[G0W0@ωB97X-D3(BJ)//ωB97X-D3(BJ)] gaseous MoCl3Br2, name: dibromotrichloromolybdenum (remark: not checked against measurements): IE of occupied level 7, numbered from the top with degenerate levels merged = 11.4 eV, IE of occupied level 8, numbered from the top with degenerate levels merged = 11.7 eV, IE of occupied level 9, numbered from the top with degenerate levels merged = 12.4 eV, IE of occupied level 10, numbered from the top with degenerate levels merged = 12.9 eV, IE of occupied level 11, numbered from the top with degenerate levels merged = 13.3 eV, IE of occupied level 12, numbered from the top with degenerate levels merged = 13.4 eV
[r2SCAN meta-GGA] amorphous In-Ga-Zn oxide (In:Ga:Zn = 2:1:2), Zn atom (bonded to 4 O; 3.98 Å from the defect) at an O vacancy (charge +2; the missing O was bonded to 1 In, 1 Ga and 1 Zn; nearest metals Ga at 1.9 Å, Zn at 2.0 Å, In at 2.6 Å, Ga at 3.3 Å and Ga at 3.3 Å) (remark: such values missed their lab check; a learned potential made the glass; includes a lasting rearrangement of the glass): C_Q(⁶⁷Zn) = 17.7 MHz, asymmetry ηQ of the quadrupole coupling tensor = 0.58
[rev-vdW-DF2] OH-terminated amorphous InGaZnO4 (6.9 OH nm⁻²), band of the O-H stretch of OH bonded to Hf and In (one mode per cell) at the reacting site after the step O-HfCl3* + H2O → O-HfCl2(OH)* + HCl (earlier: HfCl4 binds at O-H and loses Cl as HCl), cell area 1.2 nm² (remark: such values missed their lab check in r2SCAN+rVV10; one small patch, and a learned potential made the glass; other bonds also changed, which the equation doesn't show; the product may have lower forms): harm. freq. = 3631 1/cm
[rev-vdW-DF2] surface step Si3H8* + F* → SiH3SiH2SiH2* + HF* on the Mo/Si-terminated (110) surface of tetragonal MoSi2 (remark: this method missed its lab check; an adsorbate has partly split): ΔE‡ from the separately adsorbed reactants = 1.24 eV